Simulation summary

At the GGA-PBE level, ZrTiN2O [No. 8] (remark: doubtful: it includes the strain energy of another functional's geometry) shows a ΔHf of -1.94 eV atom⁻¹.
At the GGA-PBE level, ordered Mg0.75Cd0.25O [No. 12] shows a ΔHf of -2.24 eV atom⁻¹.
At the LDA level, ordered In0.5Ga0.5Bi [No. 156] shows a ΔHf of 0.04 eV atom⁻¹.
At the GGA-PBEsol level, SrSnTi2O6 [No. 99] shows a ΔHf of -2.81 eV atom⁻¹.
According to PET-OMAD-S (machine-learned potential), Sc2ZrN2S2 [No. 187] has a ΔHf of -1.50 eV atom⁻¹.
According to r²SCAN, Ti2HfCN2 [No. 156] has a ΔHf of -1.68 eV atom⁻¹.
At the r²SCAN+D3(BJ)-ATM level, Ti2Nb3N5 [No. 166] (remark: doubtful: it includes the strain energy of another functional's geometry) shows a ΔHf of -1.51 eV atom⁻¹.
At the revPBE level, LaYAl2O6 [No. 123] (remark: doubtful: it includes the strain energy of another functional's geometry) shows a ΔHf of -3.12 eV atom⁻¹.